We ran HSE06 on a Si DB backed by three O atoms near the Si(001)/SiO₂ interface (3.1 Å into the amorphous SiO2 from interface 1, total charge 0, reaction: Si-Cl + H2O → Si-OH + HCl) (remark: one path at one site in one model; the products have a lower arrangement; not checked against measurements) and found that its E_FS relative to isolated neutral passivated site + H₂O(g) is -0.11 eV.